DFT results

crystal  space group  system  functional  remark  maximum atomic displacement in the host lattice [Å]
AlIO6Ra  P312, trigonal  neutral I interstitial (I_i), 27-site supercell  r2SCAN meta-GGA  doubtful: the cell's symmetry or starting geometry may have kept it from a lower structure  0.350
Y4ZnGa3  Pmm2  neutral Ga vacancy (site 1 of 3), 32-atom cell  r2SCAN meta-GGA  -  0.091
TiPt6Ga  P4/mmm  neutral N interstitial, 32-atom cell  r2SCAN meta-GGA  -  0.246
Ga3Al4P2As5  R3m  neutral Ga interstitial, 56-atom cell  r2SCAN meta-GGA  -  0.198
LaNRhSi  P4/nmm, tetragonal  neutral La vacancy (VLa), 32-site supercell  r2SCAN meta-GGA  -  0.188
MgNi  P63/mmc  neutral C interstitial, 36-atom cell  r2SCAN meta-GGA  -  0.414
AuO2Rh  P63/mmc, hexagonal  neutral Au interstitial (Au_i), 32-site supercell  r2SCAN meta-GGA  -  1.213
In2N4ScY  Cmmm, orthorhombic  neutral interstitial O atom (O_i), 32-site supercell  r2SCAN meta-GGA  -  0.646
Bi4SbSc5  Immm, orthorhombic  neutral Bi interstitial (Bi_i), 30-site supercell  r2SCAN meta-GGA  -  1.385
Ca2RuZn3  R-3m, rhombohedral  neutral interstitial H atom (H_i), 24-site supercell  r2SCAN meta-GGA  -  0.131
ordered Cs0.75Rb0.25Br  I4/mmm, tetragonal  neutral Rb interstitial (Rb_i), 32-site supercell  r2SCAN meta-GGA  -  0.515
CaCu6O8  Fm-3m  neutral H interstitial, 30-atom cell  r2SCAN meta-GGA  -  0.150